{"compound": "amorphous Si₃N₄ surface with 4.3 NH₂ nm⁻² and 4.3 NH nm⁻²", "system": "RuO4 adsorbed on a full inhibitor layer of butylamine (bound by BuNH2 → C4H11N*; 1.7 per nm²), less one molecule per cell,, in-plane cell area 1.16 nm²", "method": "optB88-vdW//r2SCAN+rVV10", "remark": "not checked against measurements; a better pose may have been missed; one patch of a glass that a learned potential made; the adsorbed precursor is ionized, so this holds only at about one per cell; the slab has a lower form", "adsorption energy for molecular (undissociated) adsorption, negative if favourable [eV]": -1.02}
{"compound": "a-Al₂O₃ slab with 7.2 surface OH per nm²", "system": "MoO2Br2 adsorbed on a full inhibitor layer of bis(dimethylamino)dimethylsilane (bound by SiMe2(NMe2)2 + H* → SiC4H12N* + C2H7N; 1.8 per nm²), less one molecule per cell,, in-plane cell area 1.11 nm²", "method": "rev-vdW-DF2//r2SCAN+rVV10", "remark": "not checked against measurements; includes a rearrangement of the surface; one patch of a glass that a learned potential made; the slab has a lower form", "adsorption energy for molecular (undissociated) adsorption, negative if favourable [eV]": -1.23}
{"compound": "bare W(110)", "system": "MoO2Cl2 adsorbed on a full inhibitor layer of butylphosphonic acid (bound by BuPO3H2 → PC4H10O3* + ½ H2; 5.4 per nm²), less one molecule per cell,, 1.48 nm² cell", "method": "r2SCAN+rVV10", "remark": "not checked against measurements; it binds more strongly between the inhibitors; the adsorbed precursor is ionized, so this holds only at about one per cell; the reference layer relaxed to a lower form", "adsorption energy for molecular (undissociated) adsorption, negative if favourable [eV]": -1.49}
{"compound": "amorphous HfO2 with 6.7 OH per nm²", "system": "MoCl5 adsorbed, 1.19 nm² cell", "method": "optB88-vdW//r2SCAN+rVV10", "remark": "not checked against measurements; includes a rearrangement of the surface; one patch of a glass that a learned potential made", "adsorption energy for molecular (undissociated) adsorption, negative if favourable [eV]": -2.71}
{"compound": "a-SiO₂ slab with 4.1 surface OH per nm²", "system": "Hf(NO3)4 adsorbed on a full inhibitor layer of bis(dimethylamino)dimethylsilane (bound by SiMe2(NMe2)2 + H* → SiC4H12N* + C2H7N; 2.1 per nm²), less one molecule per cell,, in-plane cell area 1.45 nm²", "method": "optB88-vdW//r2SCAN+rVV10", "remark": "not checked against measurements; one patch of a glass that a learned potential made; the reference layer relaxed to a lower form; the slab has a lower form", "adsorption energy for molecular (undissociated) adsorption, negative if favourable [eV]": -1.10}
{"compound": "Cu native-oxide surrogate, Cu₂O(100) with 5.6 bridging OH per square nanometer", "system": "MoOF4 adsorbed, in-plane cell area 1.43 nm²", "method": "HSE06-D3(BJ)//r2SCAN+rVV10", "remark": "not checked against measurements; an electron probably moves on adsorption", "adsorption energy for molecular (undissociated) adsorption, negative if favourable [eV]": -1.51}
{"compound": "hydroxylated monoclinic ZrO2(-111), with 4.5 bridging OH per nm²", "system": "methoxo(methyl)bis(methylcyclopentadienyl)hafnium adsorbed, 1.33 nm² cell", "method": "r2SCAN+rVV10", "remark": "not checked against measurements; includes a rearrangement of the surface", "adsorption energy for molecular (undissociated) adsorption, negative if favourable [eV]": -1.63}
{"compound": "bare Ru(0001)", "system": "trimethylaluminium adsorbed on a full inhibitor layer of (dimethylamino)trimethylsilane (bound by SiMe3(NMe2) → SiC5H14N* + ½ H2; 1.9 per nm²), less one molecule per cell,, 1.57 nm² cell", "method": "r2SCAN+rVV10", "remark": "not checked against measurements", "adsorption energy for molecular (undissociated) adsorption, negative if favourable [eV]": -1.94}
{"compound": "bare copper(111)", "system": "(cyclopentadienyl)tris(dimethylamido)hafnium adsorbed on a full inhibitor layer of butyl(dimethylamino)dimethylsilane (bound by SiMe2(nBu)(NMe2) → SiC8H20N* + ½ H2; 1.3 per nm²), in-plane cell area 1.48 nm²", "method": "optB88-vdW//r2SCAN+rVV10", "remark": "not checked against measurements", "adsorption energy for molecular (undissociated) adsorption, negative if favourable [eV]": -1.15}
{"compound": "bare molybdenum(110)", "system": "triisobutylaluminium adsorbed, in-plane cell area 1.54 nm²", "method": "RPBE//r2SCAN+rVV10", "remark": "not checked against measurements", "adsorption energy for molecular (undissociated) adsorption, negative if favourable [eV]": -0.06}
{"compound": "TiN(100) (clean surface)", "system": "pinacolborane adsorbed, in-plane cell area 1.16 nm²", "method": "rev-vdW-DF2//r2SCAN+rVV10", "remark": "not checked against measurements", "adsorption energy for molecular (undissociated) adsorption, negative if favourable [eV]": -1.45}